First-principles data

r2SCAN with semicore states gives an O atom (bonded to 1 In, 1 Ga and 1 Zn at 1.84 to 2.03 Å) in amorphous In-Ga-Zn-O (In:Ga:Zn = 4:1:1) (pristine, quenched model 6) (remark: such values missed their lab check; a learned potential made the glass) a C_Q(¹⁷O) of 4.25 MHz. r²SCAN predicts that an O atom (bonded to 2 In, 1 Ga and 1 Zn; to 1 In, 1 Ga and 1 Zn without the defect; 3.05 Å from the defect) at an O vacancy holding one H (charge -1; as H on metal; the missing O was bonded to 2 In and 1 Ga; nearest metals Zn at 1.6 Å, Ga at 1.7 Å, In at 2.3 Å, In at 2.5 Å and In at 3.7 Å) in amorphous In-Ga-Zn oxide (In:Ga:Zn = 1:2:1) (remark: such values missed their lab check; a learned potential made the glass; metals trap two of the electrons, and in HSE06 such forms are almost never as stable as charge +1) has a C_Q(¹⁷O) of 2.67 MHz and an asymmetry parameter η of the electric field gradient tensor of 0.88. LAK on r2SCAN geometries predicts that an O atom (bonded to 2 Ga and 1 Zn; 3.58 Å from the defect) at an O vacancy (charge 0; the missing O was bonded to 3 Ga; nearest metals Ga at 1.5 Å, Ga at 1.9 Å, Ga at 2.2 Å, Ga at 3.1 Å and Zn at 3.4 Å) in amorphous Ga-Zn oxide (Ga:Zn = 2:1) (remark: such values missed their lab check; a learned potential made the glass; includes a lasting rearrangement of the glass) has a C_Q(¹⁷O) of 4.95 MHz. HSE06 on r2SCAN geometries predicts that an O atom (bonded to 3 Ga; 3.82 Å from the defect) at interstitial H (charge +1; as a hydroxyl; nearest metals Ga at 2.4 Å, Ga at 2.5 Å, Ga at 2.7 Å, Ga at 3.0 Å and Ga at 3.5 Å) in Ga2O3 in the amorphous phase (remark: such values missed their lab check; a learned potential made the glass; includes a lasting rearrangement of the glass) has a C_Q(¹⁷O) of 3.66 MHz. r²SCAN predicts that an O atom (neighbours Ga at 1.83 Å (which has 4 O), Zn at 2.07 Å (5 O), In at 2.20 Å (6 O), Ga at 2.32 Å (5 O); 2.97 Å from the defect) at interstitial H (charge -1; as H on metal; nearest metals Ga at 1.6 Å, Ga at 2.9 Å, In at 3.0 Å, Zn at 3.5 Å and Ga at 3.5 Å) in amorphous In-Ga-Zn-O (In:Ga:Zn = 3:2:1) (remark: such values missed their lab check; a learned potential made the glass; usually not the lowest form at this charge) has a C_Q(¹⁷O) of -2.56 MHz and an asymmetry parameter η of the electric field gradient tensor of 0.10. r²SCAN predicts that an O atom (bonded to 1 In and 2 Ga; 2.88 Å from the defect) at interstitial H (charge -1; as H on metal; nearest metals Zn at 1.7 Å, Zn at 1.7 Å, Ga at 2.6 Å, Ga at 3.1 Å and In at 3.3 Å) in amorphous In-Ga-Zn-O (In:Ga:Zn = 1:4:1) (remark: such values missed their lab check; a learned potential made the glass; usually not the lowest form at this charge) has a C_Q(¹⁷O) of 5.09 MHz and an asymmetry parameter η of the electric field gradient tensor of 0.84. r²SCAN predicts that an O atom (bonded to 1 In, 1 Ga and 1 Zn; to 2 In, 1 Ga and 1 Zn without the defect; 2.29 Å from the defect) at an O vacancy (charge +2; the missing O was bonded to 2 In, 1 Ga and 1 Zn; nearest metals Zn at 2.0 Å, Ga at 2.5 Å, In at 2.6 Å, In at 2.7 Å and Ga at 2.8 Å) in amorphous In-Ga-Zn oxide (In:Ga:Zn = 2:1:2) (remark: such values missed their lab check; a learned potential made the glass) has a C_Q(¹⁷O) of 4.17 MHz and an asymmetry parameter η of the electric field gradient tensor of 0.63. HSE06 on r2SCAN geometries gives an O atom (bonded to 4 In; 2.69 Å from the defect) at an O vacancy holding one H (charge +1; as H on metal; the missing O was bonded to 4 In; nearest metals In at 2.1 Å, In at 2.1 Å, In at 2.4 Å, In at 2.5 Å and In at 3.5 Å) in amorphous In2O3 (remark: such values missed their lab check; a learned potential made the glass) a C_Q(¹⁷O) of -1.92 MHz.